Relaxed structures from a DFT study of the P vacancy at the P core of the perfect 60° dislocation in InP (F-43m)

They can include metastable forms and reference structures, such as a clean host or a free molecule. Learned potentials proposed many of the starting structures, and made any amorphous part.

The defect in the dipole's cell (In288P287, charge +1), relaxed in r2SCAN:
575
Lattice="19.6787 -20.5315 -0.9592 23.5939 20.5315 0.4259 0 0 16.707" pbc="T T T"
P 25.758 -0.47 -0.326
P 23.936 -3.847 -0.04
In 19.074 -2.979 -0.04
In 26.348 -2.987 -0.038
P 21.715 -7.257 0.138
In 24.121 -6.408 0.106
P 16.726 -3.892 0.06
P 31.574 -3.565 0.101
P 21.516 -17.531 0.193
In 23.971 -16.654 0.18
P 24.134 -14.087 0.217
In 26.576 -13.248 0.232
P 26.64 -10.664 0.199
In 21.78 -9.819 0.205
In 29.073 -9.796 0.233
P 29.089 -7.185 0.152
In 16.915 -6.443 0.217
In 31.516 -6.221 0.202
In 16.807 -16.685 0.261
P 16.951 -14.131 0.334
In 19.344 -13.243 0.257
P 19.379 -10.684 0.263
In 14.623 -9.861 0.391
P 14.55 -7.322 0.402
In 34.203 -2.889 0.409
P 12.24 -10.709 0.528
In 12.092 -3.554 0.469
In 9.8 -6.597 0.638
P 42.149 -0.467 0.565
In 37.474 0.439 0.608
P 7.396 -7.316 0.749
P 35.001 -0.412 0.69
P 9.715 -4.07 0.779
P 38 2.96 0.763
In 5.391 -2.915 0.883
In 8.776 0.29 0.917
In 33.446 4.068 0.936
In 35.855 7.304 0.883
P 33.438 6.574 0.995
P 6.176 -0.448 1.06
In 1.33 0.465 1.073
P 31.089 3.184 1.067
In 31.015 10.693 1.095
P 9.219 2.864 1.173
In 28.659 7.359 1.171
P 28.618 9.885 1.199
P 11.769 6.27 1.283
P 26.31 6.427 1.304
In 14.185 7.218 1.348
P 14.206 9.829 1.27
P 21.485 9.814 1.343
In 16.644 10.676 1.333
In 23.885 10.697 1.302
P 16.724 13.258 1.33
P 23.958 13.253 1.336
In 26.353 14.161 1.279
In 11.749 3.644 1.366
In 26.446 3.882 1.36
P 19.111 6.389 1.397
In 21.519 7.254 1.376
In 19.172 14.095 1.364
P 19.401 16.657 1.428
P 26.573 16.71 1.369
In 21.86 17.547 1.425
P 16.853 2.953 1.482
P 24.104 2.962 1.479
In 19.27 3.828 1.493
P 14.902 -0.561 1.639
P 22.159 -0.463 1.748
P 29.318 -0.417 1.726
In 17.294 0.415 1.679
In 24.526 0.43 1.728
In 22.67 -2.989 2.024
In 31.422 0.861 2.027
P 20.284 -3.85 2.07
P 27.68 -3.8 2.085
In 15.535 -3.058 2.136
In 30.121 -2.891 2.129
P 25.375 -7.242 2.206
In 20.493 -6.405 2.22
In 27.797 -6.378 2.224
P 17.938 -17.575 2.336
In 20.355 -16.66 2.288
P 20.523 -14.101 2.339
In 22.939 -13.233 2.307
P 22.992 -10.666 2.294
P 30.274 -10.719 2.334
In 25.412 -9.817 2.283
P 18.112 -7.277 2.31
P 32.728 -7.159 2.314
In 15.804 -13.239 2.43
In 18.191 -9.829 2.357
P 15.806 -10.697 2.471
In 13.382 -6.55 2.537
In 35.201 -6.386 2.456
P 35.39 -3.808 2.503
In 11.041 -9.905 2.63
P 13.264 -4.005 2.602
In 37.908 -2.991 2.56
P 11.007 -7.39 2.698
P 38.568 -0.485 2.687
In 41.023 0.427 2.659
In 34.051 0.685 2.82
In 6.279 -6.43 2.864
In 36.948 3.924 2.865
P 6.373 -3.894 2.972
In 8.762 -3.128 2.958
P 34.555 3.167 3.003
P 37.01 6.452 2.958
P 2.485 -0.428 3.14
In 4.971 0.457 3.124
In 32.256 7.378 3.099
P 9.573 -0.701 3.179
P 5.482 2.995 3.22
In 7.987 3.789 3.245
In 29.914 4.051 3.167
P 29.865 6.56 3.245
P 32.213 9.892 3.168
P 8.101 6.378 3.275
In 13.001 10.75 3.344
In 27.443 10.731 3.301
P 13.14 2.864 3.449
P 15.453 6.38 3.448
In 10.556 7.196 3.36
In 25.112 7.284 3.396
P 17.862 9.816 3.426
P 25.066 9.833 3.385
In 20.284 10.672 3.433
P 20.365 13.236 3.448
P 27.479 13.269 3.361
In 22.783 14.117 3.431
P 27.643 3.013 3.455
In 15.559 3.801 3.545
P 22.733 6.398 3.467
In 17.877 7.244 3.477
P 23.018 16.672 3.5
In 25.442 17.594 3.46
In 13.578 0.307 3.636
P 20.513 2.969 3.601
In 22.896 3.845 3.556
P 18.538 -0.456 3.808
In 20.919 0.429 3.801
In 28.076 0.503 3.776
P 25.757 -0.468 3.85
P 23.934 -3.845 4.137
In 19.062 -2.976 4.142
In 26.347 -2.986 4.138
P 21.714 -7.255 4.314
P 29.09 -7.187 4.329
In 24.12 -6.407 4.283
P 16.716 -3.879 4.26
P 31.575 -3.565 4.278
P 21.518 -17.535 4.367
In 16.81 -16.689 4.433
In 23.974 -16.662 4.353
P 24.137 -14.093 4.392
In 26.582 -13.263 4.404
In 19.345 -13.244 4.434
P 19.381 -10.685 4.44
P 26.642 -10.674 4.375
In 21.78 -9.818 4.381
In 29.074 -9.801 4.41
In 16.915 -6.425 4.402
In 31.517 -6.222 4.379
P 11.406 -0.664 4.417
P 16.953 -14.135 4.501
In 14.624 -9.868 4.579
P 14.564 -7.335 4.616
In 34.205 -2.889 4.586
P 12.236 -10.702 4.705
In 12.041 -3.099 4.695
P 42.155 -0.468 4.735
In 9.815 -6.629 4.816
In 37.477 0.436 4.783
P 7.402 -7.333 4.93
P 35.003 -0.413 4.866
P 38.001 2.958 4.937
P 9.786 -4.141 4.981
In 5.34 -2.934 5.079
In 33.446 4.069 5.113
In 35.853 7.309 5.06
In 8.516 0.41 5.203
In 1.341 0.462 5.234
P 31.089 3.184 5.243
P 33.437 6.575 5.172
P 6.015 -0.445 5.252
P 9.204 2.91 5.346
In 28.656 7.352 5.348
In 31.009 10.682 5.275
P 14.206 9.832 5.446
P 28.613 9.876 5.377
In 11.778 3.619 5.508
In 26.444 3.88 5.538
P 11.769 6.262 5.458
P 26.307 6.423 5.481
In 14.182 7.22 5.519
P 21.484 9.816 5.52
In 16.643 10.678 5.509
In 23.882 10.695 5.48
P 16.725 13.26 5.506
P 23.947 13.25 5.514
In 19.172 14.096 5.539
In 26.339 14.153 5.462
P 26.532 16.701 5.548
P 19.115 6.397 5.573
In 21.52 7.257 5.553
P 19.402 16.658 5.601
In 21.863 17.547 5.594
P 16.858 2.967 5.657
P 24.103 2.961 5.657
In 19.267 3.836 5.672
P 14.934 -0.53 5.771
P 22.157 -0.46 5.925
P 29.317 -0.417 5.903
In 17.277 0.423 5.863
In 24.524 0.43 5.904
P 20.285 -3.848 6.246
In 22.668 -2.986 6.2
In 31.422 0.86 6.202
P 27.679 -3.802 6.262
In 15.483 -3.009 6.325
In 30.12 -2.892 6.306
P 25.374 -7.245 6.382
In 20.494 -6.402 6.397
In 27.796 -6.38 6.4
P 17.938 -17.574 6.513
In 20.356 -16.665 6.464
P 20.523 -14.104 6.515
In 22.94 -13.235 6.481
P 22.991 -10.667 6.47
P 30.275 -10.722 6.511
In 18.193 -9.825 6.533
In 25.413 -9.821 6.457
P 18.115 -7.274 6.488
P 32.729 -7.159 6.491
In 15.81 -13.259 6.603
P 15.82 -10.723 6.64
In 35.202 -6.386 6.633
In 13.351 -6.467 6.7
P 35.393 -3.807 6.681
In 37.913 -2.991 6.737
In 11.045 -9.903 6.816
P 13.205 -3.946 6.758
In 41.031 0.426 6.833
P 11.007 -7.393 6.891
P 38.574 -0.485 6.863
In 6.276 -6.44 7.037
In 34.051 0.682 6.995
In 36.948 3.92 7.039
P 6.358 -3.907 7.149
In 8.751 -3.154 7.082
P 37.01 6.447 7.13
P 34.555 3.165 7.178
P 9.466 -0.701 7.306
P 2.436 -0.429 7.334
In 4.898 0.467 7.344
In 29.913 4.049 7.344
In 32.255 7.377 7.277
P 32.216 9.889 7.346
P 5.472 2.993 7.403
In 7.981 3.792 7.439
P 29.865 6.557 7.423
P 8.1 6.379 7.459
In 10.559 7.191 7.531
In 13.001 10.749 7.521
In 27.44 10.726 7.479
P 27.474 13.263 7.537
P 13.137 2.848 7.617
P 27.642 3.012 7.632
P 15.449 6.382 7.62
P 22.732 6.398 7.644
In 25.111 7.282 7.574
P 17.859 9.816 7.603
P 25.063 9.831 7.562
In 20.28 10.67 7.609
P 20.358 13.234 7.626
In 22.774 14.113 7.61
In 25.415 17.59 7.646
In 15.547 3.8 7.711
In 22.894 3.845 7.733
In 17.873 7.243 7.651
P 22.998 16.669 7.68
In 13.561 0.268 7.757
P 20.513 2.971 7.778
P 18.546 -0.45 7.984
P 25.754 -0.469 8.028
In 20.919 0.431 7.984
In 28.073 0.501 7.952
P 23.932 -3.846 8.313
In 19.054 -2.97 8.312
In 26.345 -2.987 8.314
P 16.711 -3.87 8.421
P 21.514 -17.535 8.548
In 23.969 -16.657 8.535
P 21.712 -7.256 8.492
P 29.09 -7.189 8.505
In 24.119 -6.408 8.459
P 31.576 -3.566 8.455
P 11.318 -0.619 8.504
In 16.81 -16.69 8.614
P 24.135 -14.09 8.57
In 26.581 -13.26 8.583
In 19.345 -13.245 8.61
P 19.378 -10.685 8.618
P 26.642 -10.672 8.553
In 21.778 -9.819 8.558
In 29.075 -9.803 8.586
In 16.906 -6.414 8.573
In 31.517 -6.223 8.556
P 16.952 -14.135 8.686
In 14.63 -9.888 8.733
P 14.571 -7.365 8.729
In 34.206 -2.889 8.762
P 12.241 -10.718 8.881
In 12.025 -3.043 8.905
P 42.142 -0.469 8.922
In 9.817 -6.589 8.997
P 35.006 -0.413 9.042
In 37.481 0.436 8.96
P 7.408 -7.328 9.106
P 38.001 2.958 9.115
P 9.763 -4.097 9.159
In 5.325 -2.935 9.25
In 35.853 7.297 9.235
In 33.445 4.063 9.289
P 33.436 6.569 9.348
P 6.003 -0.452 9.432
In 8.535 0.341 9.432
In 1.321 0.463 9.435
P 31.087 3.18 9.419
In 31.012 10.687 9.45
P 9.192 2.869 9.529
In 28.656 7.353 9.525
P 11.766 6.251 9.635
P 14.204 9.828 9.624
P 28.615 9.877 9.554
In 26.333 14.149 9.637
In 11.752 3.604 9.652
In 26.444 3.879 9.715
P 19.111 6.393 9.748
P 26.307 6.423 9.658
In 14.179 7.214 9.689
In 21.516 7.254 9.729
P 21.48 9.813 9.697
In 16.641 10.676 9.686
In 23.878 10.692 9.657
P 23.941 13.247 9.69
P 16.723 13.258 9.685
In 19.17 14.094 9.719
P 26.52 16.697 9.724
P 16.849 2.961 9.826
P 24.102 2.96 9.834
In 19.258 3.831 9.845
P 19.399 16.656 9.783
In 21.859 17.545 9.781
P 14.902 -0.51 9.985
In 17.255 0.408 10.024
P 22.157 -0.461 10.106
P 29.316 -0.419 10.079
In 24.523 0.429 10.084
P 20.281 -3.847 10.419
P 27.678 -3.802 10.437
In 22.665 -2.988 10.376
In 31.422 0.856 10.376
In 15.483 -2.992 10.481
In 30.12 -2.893 10.481
In 20.356 -16.663 10.645
P 22.99 -10.667 10.647
In 25.412 -9.819 10.633
P 25.374 -7.244 10.558
In 20.488 -6.401 10.573
In 27.796 -6.38 10.575
P 17.938 -17.575 10.694
P 20.522 -14.103 10.692
In 22.939 -13.235 10.66
P 30.274 -10.727 10.689
In 18.187 -9.823 10.709
P 18.107 -7.272 10.661
P 32.728 -7.162 10.669
In 15.806 -13.245 10.784
P 15.808 -10.705 10.825
In 13.391 -6.57 10.831
In 35.201 -6.388 10.811
P 13.268 -4.077 10.861
P 35.391 -3.809 10.859
In 37.91 -2.992 10.917
In 11.038 -9.916 10.982
P 38.569 -0.486 11.044
In 41.025 0.427 11.021
P 11.016 -7.409 11.052
In 6.265 -6.451 11.207
In 34.052 0.682 11.171
In 36.948 3.921 11.217
P 6.31 -3.92 11.33
In 8.694 -3.169 11.263
P 37.009 6.449 11.311
P 34.555 3.165 11.356
P 11.544 -1.116 11.533
P 2.448 -0.428 11.521
In 4.916 0.466 11.53
In 29.912 4.045 11.52
In 32.253 7.37 11.452
P 32.21 9.881 11.521
P 9.418 -0.719 11.595
P 5.468 2.995 11.582
In 7.976 3.78 11.611
P 8.098 6.37 11.636
P 29.862 6.553 11.599
In 10.555 7.183 11.704
P 25.059 9.826 11.739
In 12.999 10.746 11.697
In 27.435 10.721 11.653
P 27.465 13.256 11.713
P 13.108 2.895 11.814
P 27.641 3.01 11.808
P 15.446 6.375 11.796
P 22.728 6.394 11.82
In 17.872 7.24 11.826
In 25.108 7.278 11.75
P 17.858 9.813 11.78
In 20.28 10.668 11.787
P 20.36 13.232 11.805
In 22.778 14.113 11.789
In 25.427 17.591 11.832
In 15.555 3.796 11.883
In 22.891 3.841 11.909
P 23.006 16.669 11.862
In 13.524 0.368 11.978
P 20.507 2.966 11.952
In 28.075 0.5 12.13
P 18.538 -0.461 12.152
P 25.756 -0.471 12.205
In 20.915 0.427 12.162
P 23.934 -3.847 12.488
In 19.061 -2.977 12.492
In 26.346 -2.988 12.491
In 24.119 -6.408 12.634
P 16.712 -3.873 12.586
P 31.574 -3.566 12.631
P 21.516 -17.533 12.728
In 23.973 -16.66 12.719
P 24.134 -14.091 12.749
P 26.64 -10.672 12.729
In 21.778 -9.818 12.733
P 21.712 -7.256 12.665
P 29.089 -7.188 12.681
In 31.516 -6.223 12.732
In 16.808 -16.686 12.79
In 26.578 -13.26 12.757
In 19.344 -13.243 12.786
P 19.378 -10.685 12.79
In 29.073 -9.801 12.76
In 16.909 -6.418 12.75
P 16.95 -14.132 12.861
In 14.626 -9.875 12.932
P 14.562 -7.343 12.94
In 11.999 -3.166 12.911
In 34.203 -2.89 12.939
P 12.237 -10.707 13.059
P 42.15 -0.468 13.104
In 37.474 0.437 13.138
In 9.812 -6.629 13.152
P 35 -0.413 13.22
P 7.4 -7.34 13.275
P 9.745 -4.144 13.313
P 38 2.958 13.292
In 5.347 -2.92 13.449
In 35.853 7.305 13.414
In 33.446 4.066 13.467
P 33.437 6.573 13.526
P 6.07 -0.439 13.604
In 1.333 0.463 13.62
P 31.088 3.184 13.597
In 31.006 10.677 13.624
P 9.185 2.886 13.719
In 28.654 7.35 13.702
P 28.61 9.873 13.729
In 8.62 0.336 13.77
In 11.723 3.629 13.85
P 11.763 6.262 13.824
P 26.305 6.421 13.835
P 14.204 9.825 13.802
In 23.881 10.693 13.835
In 26.342 14.155 13.817
In 26.443 3.878 13.891
P 19.108 6.387 13.925
In 14.18 7.212 13.866
In 21.516 7.251 13.907
P 21.482 9.811 13.875
In 16.642 10.673 13.863
P 23.949 13.249 13.87
P 16.723 13.256 13.862
In 19.171 14.094 13.897
P 26.54 16.705 13.912
P 16.845 2.952 14.008
P 24.102 2.958 14.009
In 19.263 3.826 14.023
P 19.402 16.656 13.961
In 21.862 17.546 13.96
P 14.888 -0.553 14.112
In 17.278 0.409 14.196
P 22.159 -0.465 14.281
P 29.317 -0.418 14.256
In 24.525 0.428 14.26
P 20.288 -3.853 14.596
P 27.679 -3.801 14.614
In 22.672 -2.99 14.554
In 31.421 0.86 14.556
P 25.374 -7.242 14.734
In 15.539 -3.019 14.668
In 30.12 -2.892 14.658
In 20.353 -16.659 14.82
In 22.937 -13.231 14.836
P 22.99 -10.665 14.823
In 25.411 -9.817 14.809
P 18.114 -7.278 14.833
P 32.728 -7.159 14.845
In 20.495 -6.406 14.751
In 27.796 -6.379 14.752
P 17.935 -17.571 14.87
P 20.521 -14.1 14.869
P 30.273 -10.715 14.866
In 18.192 -9.829 14.884
In 15.807 -13.249 14.962
P 15.813 -10.71 15.007
In 13.355 -6.515 15.023
In 35.201 -6.386 14.987
P 13.225 -3.947 14.993
P 35.39 -3.808 15.035
In 37.909 -2.991 15.092
In 11.044 -9.905 15.165
P 10.998 -7.388 15.24
P 38.566 -0.484 15.22
In 41.02 0.43 15.194
In 34.05 0.683 15.35
In 6.303 -6.4 15.373
In 8.822 -2.994 15.384
In 36.948 3.921 15.394
P 6.441 -3.864 15.494
P 34.555 3.166 15.533
P 37.01 6.449 15.486
P 9.953 -0.727 15.634
In 32.256 7.377 15.63
P 2.48 -0.427 15.698
In 4.966 0.454 15.71
In 29.914 4.05 15.698
P 32.215 9.892 15.698
P 5.484 2.995 15.763
In 7.989 3.806 15.804
P 8.096 6.389 15.817
P 29.866 6.559 15.776
In 27.449 10.742 15.83
In 10.551 7.202 15.889
In 25.113 7.287 15.927
P 25.072 9.838 15.915
In 13.001 10.75 15.874
P 27.5 13.282 15.887
P 13.085 2.823 16.006
P 27.643 3.013 15.985
P 15.435 6.362 15.978
P 22.733 6.398 15.997
In 17.87 7.228 16.005
P 17.854 9.803 15.957
In 20.278 10.664 15.964
P 20.361 13.229 15.981
In 22.779 14.113 15.966
P 23.012 16.669 16.04
In 25.433 17.595 16.012
P 20.512 2.966 16.129
In 15.558 3.788 16.072
In 22.896 3.844 16.085
In 13.902 0.414 16.192
P 18.535 -0.463 16.33
In 20.918 0.427 16.334
In 28.076 0.502 16.307
